r²SCAN gives the dilute limit of Ga doping in hexagonal YMgAg (P-62m, hexagonal) (remark: it replaces Ag) a solution energy at the solubility limit of 0.12 eV and a solute misfit volume of -2.6 Å³ per solute atom.
r²SCAN predicts that the monoclinic UCr5P3(100) surface (P21/m, monoclinic) (outermost layer Cr, subsurface P and Cr) has a workfunction of 4.20 eV.
r2SCAN+rVV10 predicts that the trigonal InSiSe3(10-13) surface (P-31m, trigonal) (outermost layer Se, subsurface Se, half a layer of Si, Se, In, Se and Se) has a surface formation energy of 0.30 J m⁻².
r²SCAN gives the monoclinic Ca2InNbO6(010) surface (P21/c, monoclinic) (outermost layer O, subsurface O and Ca, from the bulk band edges) a conduction band minimum below the vacuum level of 3.05 eV.